Calculated properties

With r2SCAN meta-GGA, we obtain for Ho3Cu4Ge4 in Immm a density of 9.14 g/cm³, an energy above competing phases of -30 meV/atom and a states at Fermi level of 0.19 per eV per atom.
With r2SCAN meta-GGA, we obtain for Y(SeH)2Br in P21/m a density of 4.10 g/cm³, an energy above competing phases of 29 meV/atom and a cohesive energy of 3.60 eV/atom.
With r2SCAN+rVV10, we obtain for AgCuCdSiTeSe3 in P1 a density of 5.64 g/cm³, an energy above competing phases of 41 meV/atom and a cohesive energy of 3.36 eV/atom.
With r2SCAN meta-GGA, we obtain for NbPtGe in Pnma a density of 12.45 g/cm³, an energy above competing phases of -9 meV/atom, a cohesive energy of 5.91 eV/atom and a states at Fermi level of 0.53 per eV per atom.
With r2SCAN meta-GGA, we obtain for Y4TlInSe2 in P-6m2 a density of 6.43 g/cm³, an energy above competing phases of 53 meV/atom, a cohesive energy of 4.50 eV/atom and a states at Fermi level of 0.58 per eV per atom.
With r2SCAN meta-GGA, we obtain for Pd8Ge3 in P-3 a density of 10.74 g/cm³, an energy above competing phases of 4 meV/atom, a cohesive energy of 4.50 eV/atom and a states at Fermi level of 0.35 per eV per atom.
With r2SCAN meta-GGA, we obtain for LuYO3 in P6_3/mmc a density of 7.08 g/cm³, an energy above competing phases of 75 meV/atom and a cohesive energy of 7.18 eV/atom.
Calculations on AuScW2O8 in P2/c with r2SCAN meta-GGA yield a density of 8.31 g/cm³, an energy above competing phases of 136 meV/atom and a cohesive energy of 6.08 eV/atom.